We ran r²SCAN+U+rVV10 on the (10-3) facet of Ni9O10 (space group P-1) and found that its γ_surf is 1.24 J m⁻². We ran r2SCAN on the (102) facet of NaPt2Ga4 (space group Pnma) and found that its γ_surf is 0.83 J m⁻². We ran r²SCAN+rVV10 on the (100) facet of Tl3GdBr6 (space group C2) and found that its γ_surf is 0.19 J m⁻². When the (100) facet of Ag8Mg15HgGa8Te32 (space group I-4) is calculated with r2SCAN, the γ_surf is 0.83 J m⁻². When the (11-1) facet of Na2Mn(SO4)2 (space group C2/c) is calculated with r²SCAN+U, the γ_surf is 0.42 J m⁻². We ran r2SCAN on the (01-18) facet of HfNb2C2 (space group R-3m) and found that its γ_surf is 2.42 J m⁻². When the (112) surface of TiPt2Cu (space group I4/mmm) is calculated with r2SCAN, the γ_surf is 1.99 J m⁻². When the (0001) facet of NdDy3 (space group P63/mmc) is calculated with r²SCAN+rVV10, the γ_surf is 1.09 J m⁻². We ran r2SCAN on the (1-10) surface of Sr4Zr3TiO12 (space group P-1) and found that its γ_surf is 1.23 J m⁻². We ran r2SCAN on the (10-10) surface of SmMgIn (space group P-62m) and found that its γ_surf is 1.21 J m⁻². We ran r2SCAN on the (130) facet of Hf4BN2 (space group Cmcm) and found that its γ_surf is 2.02 J m⁻². We ran r2SCAN on the (100) facet of Fe2Al3Si3 (space group P21/c) (spin-restricted) and found that its γ_surf is 1.61 J m⁻². When the (023) facet of La13Ga2 (space group P-1) is calculated with r2SCAN, the γ_surf is 0.71 J m⁻². When the (211) facet of Co8Pt (space group I4/mmm) is calculated with r²SCAN+rVV10, the γ_surf is 2.82 J m⁻². We ran r2SCAN on the (10-10) facet of hexagonal TbMnO3 and found that its γ_surf is 1.04 J m⁻². When the (211) surface of Zr2CdAl (space group P4/mmm) is calculated with r2SCAN, the γ_surf is 1.68 J m⁻². When the (100) facet of MgPd2Sn2 (space group Pmmn) is calculated with r2SCAN, the γ_surf is 0.95 J m⁻². We ran r²SCAN+rVV10 on the (111) facet of Rb3PS4 (space group Pnma) and found that its γ_surf is 0.32 J m⁻². We ran r²SCAN+rVV10 on the (201) facet of ZrB4 (space group P4/mbm) and found that its γ_surf is 1.54 J m⁻². When the (01-2) facet of CoNi7Si8 (space group P-1) (spin-restricted) is calculated with r2SCAN, the γ_surf is 2.00 J m⁻². We ran r2SCAN on the (310) facet of Pd5Se2 (space group C2/c) and found that its γ_surf is 0.70 J m⁻². We ran r²SCAN+rVV10 on the (001) facet of SrSb2 (space group P21/m) (remark: perhaps lowered by a distortion) and found that its γ_surf is 0.61 J m⁻². We ran r²SCAN+rVV10 on the (114) facet of CrCd4In7Sn4As16 (space group I-4) and found that its γ_surf is 0.71 J m⁻². We ran r²SCAN+U+rVV10 on the (134) surface of V4O7 (space group P-1) and found that its γ_surf is 1.44 J m⁻².